Relaxed structures from a DFT study of CO adsorbed on bare Ru(10-10)

They can include metastable forms and reference structures, such as a clean host or a free molecule. Learned potentials proposed many of the starting structures, and made any amorphous part.

A slab (CORu64), relaxed in r2SCAN+rVV10 with the first 32 atoms held:
66
Lattice="10.788 0 0 -5.394 8.5036 0 0 0 25" pbc="T T F"
Ru 0 1.063 5
Ru 2.697 1.063 5
Ru 5.394 1.063 5
Ru 8.091 1.063 5
Ru -2.697 5.315 5
Ru 0 5.315 5
Ru 2.697 5.315 5
Ru 5.394 5.315 5
Ru -1.349 3.189 5.779
Ru 1.349 3.189 5.779
Ru 4.045 3.189 5.779
Ru 6.743 3.189 5.779
Ru -4.045 7.441 5.779
Ru -1.349 7.441 5.779
Ru 1.349 7.441 5.779
Ru 4.045 7.441 5.779
Ru 1.349 1.063 7.336
Ru 4.045 1.063 7.336
Ru 6.743 1.063 7.336
Ru 9.44 1.063 7.336
Ru -1.349 5.315 7.336
Ru 1.349 5.315 7.336
Ru 4.045 5.315 7.336
Ru 6.743 5.315 7.336
Ru 0 3.189 8.114
Ru 2.697 3.189 8.114
Ru 5.394 3.189 8.114
Ru 8.091 3.189 8.114
Ru -2.697 7.441 8.114
Ru 0 7.441 8.114
Ru 2.697 7.441 8.114
Ru 5.394 7.441 8.114
Ru 8.091 1.047 9.702
Ru 0 1.067 9.709
Ru 2.697 1.059 9.704
Ru 5.394 1.067 9.709
Ru -2.697 5.319 9.704
Ru 0 5.311 9.709
Ru 2.697 5.331 9.702
Ru 5.394 5.311 9.709
Ru 1.327 7.441 10.448
Ru 4.067 7.441 10.448
Ru -1.354 3.188 10.47
Ru 1.354 3.19 10.47
Ru 4.04 3.19 10.47
Ru 6.748 3.188 10.47
Ru -4.05 7.441 10.484
Ru -1.343 7.441 10.483
Ru 1.353 1.063 12.017
Ru 4.042 1.063 12.017
Ru 6.739 1.066 12.016
Ru 9.445 1.066 12.016
Ru -1.352 5.315 12.017
Ru 1.345 5.312 12.016
Ru 4.051 5.312 12.016
Ru 6.747 5.315 12.017
Ru -0.001 3.189 12.681
Ru 2.696 3.199 12.681
Ru 5.393 3.189 12.681
Ru 8.09 3.179 12.681
Ru -2.697 7.441 12.691
Ru -0.005 7.441 12.692
Ru 5.401 7.441 12.691
Ru 2.698 7.441 12.765
C 2.71 7.438 14.632
O 2.718 7.436 15.784

A slab (CORu64), relaxed in r2SCAN+rVV10 with the first 32 atoms held:
66
Lattice="10.788 0 0 -5.394 8.5036 0 0 0 25" pbc="T T F"
Ru 0 1.063 5
Ru 2.697 1.063 5
Ru 5.394 1.063 5
Ru 8.091 1.063 5
Ru -2.697 5.315 5
Ru 0 5.315 5
Ru 2.697 5.315 5
Ru 5.394 5.315 5
Ru -1.349 3.189 5.779
Ru 1.349 3.189 5.779
Ru 4.045 3.189 5.779
Ru 6.743 3.189 5.779
Ru -4.045 7.441 5.779
Ru -1.349 7.441 5.779
Ru 1.349 7.441 5.779
Ru 4.045 7.441 5.779
Ru 1.349 1.063 7.336
Ru 4.045 1.063 7.336
Ru 6.743 1.063 7.336
Ru 9.44 1.063 7.336
Ru -1.349 5.315 7.336
Ru 1.349 5.315 7.336
Ru 4.045 5.315 7.336
Ru 6.743 5.315 7.336
Ru 0 3.189 8.114
Ru 2.697 3.189 8.114
Ru 5.394 3.189 8.114
Ru 8.091 3.189 8.114
Ru -2.697 7.441 8.114
Ru 0 7.441 8.114
Ru 2.697 7.441 8.114
Ru 5.394 7.441 8.114
Ru -0.001 1.061 9.702
Ru 2.696 1.069 9.7
Ru 5.395 1.069 9.7
Ru 8.093 1.061 9.702
Ru -2.701 5.317 9.705
Ru 0.004 5.317 9.705
Ru 2.694 5.308 9.705
Ru 5.398 5.308 9.704
Ru 1.333 3.189 10.445
Ru 6.758 3.189 10.445
Ru -1.348 3.191 10.473
Ru 4.046 3.195 10.494
Ru -4.045 7.446 10.473
Ru -1.348 7.447 10.468
Ru 1.348 7.446 10.473
Ru 4.046 7.439 10.472
Ru 4.045 1.048 12.011
Ru 1.338 1.073 12.013
Ru 6.753 1.073 12.013
Ru 9.44 1.062 12.015
Ru -1.348 5.322 12.016
Ru 1.338 5.311 12.008
Ru 4.046 5.338 12.028
Ru 6.753 5.31 12.008
Ru -0.018 3.195 12.687
Ru 2.737 3.159 12.727
Ru 5.355 3.159 12.727
Ru 8.109 3.195 12.687
Ru -2.7 7.445 12.682
Ru 0.003 7.446 12.682
Ru 2.683 7.439 12.684
Ru 5.408 7.439 12.684
C 4.047 4.088 14.041
O 4.046 4.496 15.147

A slab (CORu64), relaxed in rev-vdW-DF2 with the first 32 atoms held:
66
Lattice="10.8452 0 0 -5.4226 8.5487 0 0 0 25.1325" pbc="T T F"
Ru 0 1.069 5.027
Ru 2.711 1.069 5.027
Ru 5.423 1.069 5.027
Ru 8.134 1.069 5.027
Ru -2.711 5.343 5.027
Ru 0 5.343 5.027
Ru 2.711 5.343 5.027
Ru 5.423 5.343 5.027
Ru -1.356 3.206 5.81
Ru 1.356 3.206 5.81
Ru 4.066 3.206 5.81
Ru 6.779 3.206 5.81
Ru -4.066 7.48 5.81
Ru -1.356 7.48 5.81
Ru 1.356 7.48 5.81
Ru 4.066 7.48 5.81
Ru 1.356 1.069 7.375
Ru 4.066 1.069 7.375
Ru 6.779 1.069 7.375
Ru 9.49 1.069 7.375
Ru -1.356 5.343 7.375
Ru 1.356 5.343 7.375
Ru 4.066 5.343 7.375
Ru 6.779 5.343 7.375
Ru 0 3.206 8.157
Ru 2.711 3.206 8.157
Ru 5.423 3.206 8.157
Ru 8.134 3.206 8.157
Ru -2.711 7.48 8.157
Ru 0 7.48 8.157
Ru 2.711 7.48 8.157
Ru 5.423 7.48 8.157
Ru 8.134 1.055 9.749
Ru 2.711 5.357 9.749
Ru 0 1.072 9.755
Ru 2.711 1.065 9.751
Ru 5.423 1.072 9.755
Ru -2.711 5.347 9.75
Ru 0 5.34 9.755
Ru 5.422 5.34 9.755
Ru -1.36 3.205 10.519
Ru 1.36 3.207 10.519
Ru 4.062 3.207 10.519
Ru 6.783 3.205 10.519
Ru -4.073 7.48 10.533
Ru -1.35 7.48 10.533
Ru 1.336 7.48 10.502
Ru 4.086 7.48 10.502
Ru 1.359 1.07 12.076
Ru 4.063 1.07 12.076
Ru 6.773 1.072 12.074
Ru 9.494 1.072 12.074
Ru -1.36 5.342 12.076
Ru 1.351 5.34 12.074
Ru 4.071 5.34 12.075
Ru 6.782 5.343 12.076
Ru 0 3.206 12.748
Ru 2.711 3.215 12.748
Ru 5.422 3.206 12.748
Ru 8.134 3.198 12.747
Ru -2.712 7.48 12.755
Ru -0.008 7.48 12.757
Ru 2.71 7.481 12.825
Ru 5.429 7.48 12.757
C 2.687 7.498 14.705
O 2.671 7.513 15.865

A slab (CORu64), relaxed in vdW-DF2 with the first 32 atoms held:
66
Lattice="11.1785 0 0 -5.5893 8.8114 0 0 0 25.905" pbc="T T F"
Ru 0 1.101 5.181
Ru 2.795 1.101 5.181
Ru 5.589 1.101 5.181
Ru 8.384 1.101 5.181
Ru -2.795 5.507 5.181
Ru 0 5.507 5.181
Ru 2.795 5.507 5.181
Ru 5.589 5.507 5.181
Ru -1.398 3.304 5.988
Ru 1.398 3.304 5.988
Ru 4.191 3.304 5.988
Ru 6.987 3.304 5.988
Ru -4.191 7.71 5.988
Ru -1.398 7.71 5.988
Ru 1.398 7.71 5.988
Ru 4.191 7.71 5.988
Ru 1.398 1.101 7.602
Ru 4.191 1.101 7.602
Ru 6.987 1.101 7.602
Ru 9.782 1.101 7.602
Ru -1.398 5.507 7.602
Ru 1.398 5.507 7.602
Ru 4.191 5.507 7.602
Ru 6.987 5.507 7.602
Ru 0 3.304 8.408
Ru 2.795 3.304 8.408
Ru 5.589 3.304 8.408
Ru 8.384 3.304 8.408
Ru -2.795 7.71 8.408
Ru 0 7.71 8.408
Ru 2.795 7.71 8.408
Ru 5.589 7.71 8.408
Ru -0.001 1.105 10.056
Ru 2.795 1.097 10.051
Ru 5.59 1.105 10.056
Ru 8.384 1.085 10.051
Ru -2.795 5.512 10.051
Ru 0.001 5.504 10.056
Ru 2.795 5.524 10.051
Ru 5.589 5.504 10.056
Ru -1.403 3.303 10.84
Ru 1.403 3.306 10.841
Ru 4.187 3.306 10.841
Ru 6.992 3.303 10.841
Ru 1.379 7.71 10.824
Ru 4.21 7.71 10.824
Ru -4.2 7.71 10.855
Ru -1.389 7.71 10.855
Ru 1.403 1.104 12.456
Ru 4.187 1.104 12.456
Ru 6.981 1.103 12.454
Ru 9.787 1.104 12.454
Ru -1.402 5.505 12.456
Ru 1.392 5.506 12.455
Ru 4.197 5.506 12.454
Ru 6.992 5.505 12.455
Ru 0 3.305 13.137
Ru 2.795 3.315 13.138
Ru 5.589 3.305 13.137
Ru 8.384 3.294 13.138
Ru -2.795 7.71 13.144
Ru -0.012 7.71 13.145
Ru 5.602 7.71 13.145
Ru 2.795 7.711 13.246
C 2.802 7.713 15.161
O 2.807 7.715 16.323

A slab (CORu64), relaxed in RPBE with the first 32 atoms held:
66
Lattice="10.939 0 0 -5.4695 8.6226 0 0 0 25.35" pbc="T T F"
Ru 0 1.078 5.07
Ru 2.735 1.078 5.07
Ru 5.47 1.078 5.07
Ru 8.204 1.078 5.07
Ru -2.735 5.389 5.07
Ru 0 5.389 5.07
Ru 2.735 5.389 5.07
Ru 5.47 5.389 5.07
Ru -1.368 3.234 5.86
Ru 1.368 3.234 5.86
Ru 4.102 3.234 5.86
Ru 6.837 3.234 5.86
Ru -4.102 7.545 5.86
Ru -1.368 7.545 5.86
Ru 1.368 7.545 5.86
Ru 4.102 7.545 5.86
Ru 1.368 1.078 7.439
Ru 4.102 1.078 7.439
Ru 6.837 1.078 7.439
Ru 9.572 1.078 7.439
Ru -1.368 5.389 7.439
Ru 1.368 5.389 7.439
Ru 4.102 5.389 7.439
Ru 6.837 5.389 7.439
Ru 0 3.234 8.228
Ru 2.735 3.234 8.228
Ru 5.47 3.234 8.228
Ru 8.204 3.234 8.228
Ru -2.735 7.545 8.228
Ru 0 7.545 8.228
Ru 2.735 7.545 8.228
Ru 5.47 7.545 8.228
Ru 0 1.081 9.841
Ru 2.735 1.074 9.836
Ru 5.47 1.081 9.841
Ru 8.204 1.062 9.835
Ru -2.735 5.393 9.836
Ru 0 5.386 9.841
Ru 2.735 5.405 9.835
Ru 5.469 5.386 9.841
Ru -1.373 3.232 10.613
Ru 1.373 3.235 10.613
Ru 4.097 3.235 10.613
Ru 6.842 3.232 10.613
Ru -4.108 7.545 10.626
Ru -1.362 7.545 10.626
Ru 1.347 7.545 10.593
Ru 4.122 7.545 10.593
Ru 1.372 1.078 12.181
Ru 4.098 1.078 12.181
Ru 6.833 1.079 12.18
Ru 9.576 1.08 12.18
Ru -1.371 5.389 12.181
Ru 1.363 5.388 12.18
Ru 4.106 5.388 12.18
Ru 6.841 5.389 12.181
Ru 0 3.234 12.852
Ru 2.735 3.243 12.852
Ru 5.47 3.234 12.852
Ru 8.204 3.225 12.852
Ru -2.735 7.545 12.861
Ru -0.007 7.545 12.863
Ru 5.477 7.545 12.863
Ru 2.735 7.545 12.954
C 2.738 7.539 14.835
O 2.741 7.534 16.002
